{"compound": "Ga2O3 in the amorphous phase", "system": "Ga atom (bonded to 5 O; 3.25 Å from the defect) at interstitial H (charge -1; as H on metal; nearest metals Ga at 1.5 Å, Ga at 2.5 Å, Ga at 2.8 Å, Ga at 3.0 Å and Ga at 3.2 Å)", "method": "LAK on r2SCAN geometries", "remark": "such values missed their lab check; a learned potential made the glass; usually not the lowest form at this charge; includes a lasting rearrangement of the glass", "quadrupole coupling C_Q of ⁷¹Ga [MHz]": 17.8}
{"compound": "melt-quenched amorphous InGaZnO4 (quench rate 3 K/ps)", "system": "Ga atom (bonded to 4 O; 3.78 Å from the defect) at an O vacancy holding one H (charge -1; as H on metal; the missing O was bonded to 1 In, 1 Ga and 1 Zn; nearest metals Ga at 1.6 Å, In at 1.9 Å, Zn at 1.9 Å, Ga at 3.2 Å and In at 3.5 Å)", "method": "LAK on r2SCAN geometries", "remark": "such values missed their lab check; a learned potential made the glass; metals trap two of the electrons, and in HSE06 such forms are almost never as stable as charge +1; includes a lasting rearrangement of the glass", "quadrupole coupling C_Q of ⁷¹Ga [MHz]": 24.6}
{"compound": "amorphous In-Ga mixed oxide with a molar In-to-Ga ratio of 1:5", "system": "Ga atom (bonded to 5 O at 1.90 to 2.03 Å) (the lower in coupling of 2 such), defect-free, quenched sample 3", "method": "r2SCAN with semicore states", "remark": "such values missed their lab check; a learned potential made the glass", "quadrupole coupling C_Q of ⁷¹Ga [MHz]": -19.0}
{"compound": "amorphous Ga-Zn mixed oxide with a molar Ga-to-Zn ratio of 2:1", "system": "Ga atom (bonded to 4 O at 1.79 to 1.99 Å), defect-free, quenched sample 3", "method": "r2SCAN with semicore states", "remark": "such values missed their lab check; a learned potential made the glass; the sign means little, as η is near 1", "quadrupole coupling C_Q of ⁷¹Ga [MHz]": 22.1}
{"compound": "amorphous phase of In-Ga-Zn-O with 2:3:1 cation stoichiometry", "system": "Ga atom (bonded to 4 O; 3.65 Å from the defect) at an O vacancy (charge 0; the missing O was bonded to 2 Ga and 1 Zn; nearest metals Ga at 1.5 Å, Zn at 1.8 Å, In at 2.5 Å, Ga at 3.0 Å and Zn at 3.2 Å)", "method": "DFT-r2SCAN", "remark": "such values missed their lab check; a learned potential made the glass", "quadrupole coupling C_Q of ⁷¹Ga [MHz]": -11.3, "field-gradient asymmetry η": 0.56}
{"compound": "amorphous phase of In-Ga-Zn-O with 1:2:1 cation stoichiometry", "system": "Ga atom (bonded to 5 O; 2.92 Å from the defect) at an O vacancy with one H 2.3 Å away (charge -1; as H on metal; the missing O was bonded to 1 In, 2 Ga and 1 Zn; the metals nearest to the vacant site are Ga at 1.6 Å, In at 1.7 Å, Ga at 2.5 Å, Zn at 2.6 Å and In at 3.7 Å)", "method": "HSE06 on r2SCAN geometries", "remark": "such values missed their lab check; a learned potential made the glass; metals trap two of the electrons, and in HSE06 such forms are almost never as stable as charge +1", "quadrupole coupling C_Q of ⁷¹Ga [MHz]": 11.5}
{"compound": "amorphous Ga-Zn mixed oxide with a molar Ga-to-Zn ratio of 5:1", "system": "Ga atom (bonded to 4 O at 1.79 to 1.95 Å), defect-free, quenched sample 3", "method": "LAK on r2SCAN geometries", "remark": "such values missed their lab check; a learned potential made the glass", "quadrupole coupling C_Q of ⁷¹Ga [MHz]": 23.3}
{"compound": "amorphous In-Ga mixed oxide with a molar In-to-Ga ratio of 2:1", "system": "Ga atom (bonded to 4 O; 3.11 Å from the defect) at interstitial H (charge -1; as H on metal; nearest metals Ga at 1.6 Å, In at 2.1 Å, Ga at 3.0 Å, Ga at 3.1 Å and Ga at 3.4 Å)", "method": "LAK on r2SCAN geometries", "remark": "such values missed their lab check; a learned potential made the glass; usually not the lowest form at this charge", "quadrupole coupling C_Q of ⁷¹Ga [MHz]": -16.7}
{"compound": "amorphous In-Ga mixed oxide with a molar In-to-Ga ratio of 1:2", "system": "Ga atom (bonded to 5 O at 1.88 to 2.06 Å), defect-free, quenched sample 5", "method": "LAK on r2SCAN geometries", "remark": "such values missed their lab check; a learned potential made the glass", "quadrupole coupling C_Q of ⁷¹Ga [MHz]": 7.7}
{"compound": "amorphous In-Ga-Zn oxide (In:Ga:Zn = 3:2:1)", "system": "Ga atom (bonded to 5 O; 3.81 Å from the defect) at interstitial H (charge -1; as H on metal; nearest metals Zn at 1.7 Å, In at 1.8 Å, In at 2.6 Å, In at 3.3 Å and Ga at 3.7 Å)", "method": "LAK on r2SCAN geometries", "remark": "such values missed their lab check; a learned potential made the glass; usually not the lowest form at this charge; the sign means little, as η is near 1", "quadrupole coupling C_Q of ⁷¹Ga [MHz]": -12.5}
{"compound": "amorphous phase of In-Ga-Zn-O with 10:1:1 cation stoichiometry", "system": "Ga atom (bonded to 5 O; 2.84 Å from the defect) at an O vacancy holding one H (charge +1; as H on metal; the missing O was bonded to 2 Ga and 1 Zn; nearest metals Ga at 1.8 Å, Zn at 1.9 Å, Ga at 2.8 Å, Ga at 3.2 Å and In at 3.5 Å)", "method": "LAK on r2SCAN geometries", "remark": "such values missed their lab check; a learned potential made the glass", "quadrupole coupling C_Q of ⁷¹Ga [MHz]": 23.7}
{"compound": "amorphous Ga-Zn oxide (Ga:Zn = 1:1)", "system": "Ga atom (bonded to 5 O; 3.19 Å from the defect) at an O vacancy with one H 2.4 Å away (charge -1; as H on metal; the missing O was bonded to 1 Ga and 2 Zn; the metals nearest to the vacant site are Ga at 1.4 Å, Zn at 1.6 Å, Zn at 1.7 Å, Ga at 3.3 Å and Ga at 3.4 Å)", "method": "DFT-r2SCAN", "remark": "such values missed their lab check; a learned potential made the glass; metals trap two of the electrons", "quadrupole coupling C_Q of ⁷¹Ga [MHz]": 19.3, "field-gradient asymmetry η": 0.29}
{"compound": "amorphous phase of In-Ga-Zn-O with 1:1:2 cation stoichiometry", "system": "Ga atom (bonded to 4 O; 3.25 Å from the defect) at an O vacancy holding one H (charge +1; as H on metal; the missing O was bonded to 2 In and 2 Zn; nearest metals Zn at 1.7 Å, In at 2.2 Å, In at 2.5 Å, Zn at 2.7 Å and Ga at 3.2 Å)", "method": "HSE06 on r2SCAN geometries", "remark": "such values missed their lab check; a learned potential made the glass", "quadrupole coupling C_Q of ⁷¹Ga [MHz]": 15.5}
{"compound": "amorphous In-Ga-Zn oxide (In:Ga:Zn = 3:1:1)", "system": "Ga atom (bonded to 4 O at 1.81 to 1.88 Å), defect-free, quenched sample 8", "method": "r2SCAN with semicore states", "remark": "such values missed their lab check; a learned potential made the glass", "quadrupole coupling C_Q of ⁷¹Ga [MHz]": -15.7}
{"compound": "amorphous In-Ga mixed oxide with a molar In-to-Ga ratio of 1:1", "system": "Ga atom (bonded to 4 O; 3.19 Å from the defect) at an O vacancy with one H 2.5 Å away (charge -1; as H on metal; the missing O was bonded to 3 In; the metals nearest to the vacant site are In at 1.6 Å, In at 1.9 Å, In at 2.2 Å, Ga at 3.2 Å and In at 3.5 Å)", "method": "HSE06 on r2SCAN geometries", "remark": "such values missed their lab check; a learned potential made the glass; metals trap two of the electrons, and in HSE06 such forms are almost never as stable as charge +1", "quadrupole coupling C_Q of ⁷¹Ga [MHz]": 20.3}
{"compound": "amorphous phase of In-Ga-Zn-O with 1:3:6 cation stoichiometry", "system": "Ga atom (bonded to 4 O; 3.32 Å from the defect) at an O vacancy holding one H (charge +1; as H on metal; the missing O was bonded to 4 Zn; nearest metals Zn at 2.0 Å, Zn at 2.0 Å, Zn at 2.9 Å, Zn at 2.9 Å and Zn at 3.3 Å)", "method": "DFT-r2SCAN", "remark": "such values missed their lab check; a learned potential made the glass", "quadrupole coupling C_Q of ⁷¹Ga [MHz]": 17.8, "field-gradient asymmetry η": 0.21}
{"compound": "amorphous phase of In-Ga-Zn-O with 5:1:6 cation stoichiometry", "system": "Ga atom (bonded to 4 O; 3.85 Å from the defect) at interstitial H (charge -1; as H on metal; nearest metals Zn at 1.6 Å, Zn at 1.7 Å, In at 3.1 Å, In at 3.4 Å and Zn at 3.4 Å)", "method": "HSE06 on r2SCAN geometries", "remark": "such values missed their lab check; a learned potential made the glass; usually not the lowest form at this charge; includes a lasting rearrangement of the glass; the sign means little, as η is near 1", "quadrupole coupling C_Q of ⁷¹Ga [MHz]": -14.5}
{"compound": "amorphous In-Ga-Zn oxide (In:Ga:Zn = 1:4:1)", "system": "Ga atom (bonded to 4 O; 3.47 Å from the defect) at an O vacancy holding one H (charge +1; as H on metal; the missing O was bonded to 3 Ga; nearest metals Ga at 1.8 Å, Ga at 2.0 Å, Ga at 2.5 Å, Ga at 3.4 Å and In at 3.6 Å)", "method": "DFT-r2SCAN", "remark": "such values missed their lab check; a learned potential made the glass", "quadrupole coupling C_Q of ⁷¹Ga [MHz]": -22.3, "field-gradient asymmetry η": 0.34}
{"compound": "amorphous Ga-Zn mixed oxide with a molar Ga-to-Zn ratio of 1:2", "system": "Ga atom (bonded to 6 O; 3.46 Å from the defect) at an O vacancy holding one H (charge -1; as H on metal; the missing O was bonded to 2 Ga and 1 Zn; nearest metals Zn at 1.8 Å, Ga at 1.9 Å, Ga at 2.1 Å, Zn at 2.7 Å and Ga at 3.4 Å)", "method": "HSE06 on r2SCAN geometries", "remark": "such values missed their lab check; a learned potential made the glass; metals trap two of the electrons, and in HSE06 such forms are almost never as stable as charge +1", "quadrupole coupling C_Q of ⁷¹Ga [MHz]": -15.4}